At the AM05 level, Ti2Co3Ni2Al3 (P4mm) (at 8 GPa) shows a magnetic moment of 0.00 μB/atom.

At the PBEsol level, CdCo (P6/mmm, hexagonal) (120° spin structure) shows a magnetic moment of 0.00 μB/atom.

According to HSE12s, Fe4MnPd4Pt3 (Pmmm, orthorhombic) (+1.5% [100]/[010] shear strain) (remark: not the ground state) has a magnetic moment of 1.70 μB/atom.

At the r2SCAN level, HfO4V (P-421m, tetragonal) shows a magnetic moment of 0.17 μB/atom.

At the HISS level, BFe3 (Pnma, orthorhombic) (+2% biaxial strain parallel to (010)) shows a magnetic moment of 1.96 μB/atom.

According to PBEsol+U, Cl6Li2MnPb (P-1, triclinic) (FM configuration) has a magnetic moment of 0.50 μB/atom.

At the HSE06 level, CrNi2S4 (P-1, triclinic) (with the lattice vectors of CrV2S4) shows a magnetic moment of 0.43 μB/atom.

According to PBEsol, Fe4GaGeNi2 (P-4m2, tetragonal) has a magnetic moment of 1.21 μB/atom.

According to r2SCAN, Hg2U (P6/mmm, hexagonal) (+1.2% biaxial strain parallel to (0001)) has a magnetic moment of 1.14 μB/atom.

At the PBEsol level, TmMn2Sn2 (I4/mmm) shows a magnetic moment of 1.21 μB/atom.

At the PBEsol level, FePt9Ti2 (P4/mmm, tetragonal) (remark: not the ground state) shows a magnetic moment of 0.40 μB/atom.

At the HSE06 level, RbCeS2 (R-3m) (+4.5% shear strain between [11-20] and [0001]) shows a magnetic moment of 0.25 μB/atom.

According to OFR2, Ag2CuFeO8P2 (P-4, tetragonal) (with the lattice vectors of Ag2FeCuAs2O8) has a magnetic moment of 0.36 μB/atom.

At the r2SCAN+rVV10 level, Pt2SSe5V (P3m1, trigonal) ((10-10)-layered antiferromagnetic order) shows a magnetic moment of 0.00 μB/atom.

At the r2SCAN level, NiO4V (P2/c, monoclinic) (-1.5% [010] uniaxial strain) shows a magnetic moment of 0.17 μB/atom.

According to TM, Co2NiPt2 (Imm2, orthorhombic) has a magnetic moment of 1.01 μB/atom.

According to r2SCAN, Co7Rh (P-6m2, hexagonal) has a magnetic moment of 1.68 μB/atom.

According to LDA, Co2AgAl (P4/mmm) has a magnetic moment of 0.54 μB/atom.

According to r2SCAN, Br6CoRh (R-3, rhombohedral) has a magnetic moment of 0.50 μB/atom.

According to HSE06, OPbTi3 (Pm-3m, cubic) (with the lattice vectors of Ti3SnO) has a magnetic moment of 0.88 μB/atom.

At the LDA level, CaMn2Sb2 (P-3m1, trigonal) (+1% biaxial strain parallel to (0001)) (remark: not the ground state) shows a magnetic moment of 1.44 μB/atom.

According to PBEsol, CoCr8 (I4/mmm, tetragonal) (+4.5% biaxial strain parallel to (001)) has a magnetic moment of 0.29 μB/atom.

According to r2SCAN, Ba2FeO6Ru (I4/mmm, tetragonal) has a magnetic moment of 0.80 μB/atom.

According to HSE12, As4CaCo4La (P4/mmm, tetragonal) has a magnetic moment of 0.77 μB/atom.

At the HSE06 level, FeO4Sb (I41md, tetragonal) (-2.4% biaxial strain parallel to (001)) shows a magnetic moment of 0.00 μB/atom.

According to PBEsol, MnRbSb (P4/nmm, tetragonal) (remark: not the ground state) has a magnetic moment of 1.38 μB/atom.

According to mBJ, CuO7S2 (P-1, triclinic) has a magnetic moment of 0.10 μB/atom.

At the r2SCAN+rVV10 level, Fe2Ga2Se5 (P-3m1, trigonal) (remark: not the ground state) shows a magnetic moment of 0.89 μB/atom.

According to r2SCAN+rVV10, Ge2MnTe4 (R-3m, rhombohedral) (+0.5% biaxial strain parallel to (0001)) has a magnetic moment of 0.50 μB/atom.

At the vdW-DF level, Co4Ni3Pt (P3m1, trigonal) shows a magnetic moment of 1.08 μB/atom.

According to PBEsol+SOC, FeNiPt2 (Pmmm, orthorhombic) has a magnetic moment of 0.98 μB/atom.

According to LDA, Fe3In (P63/mmc, hexagonal) (up-up-down spin configuration) has a magnetic moment of 0.30 μB/atom.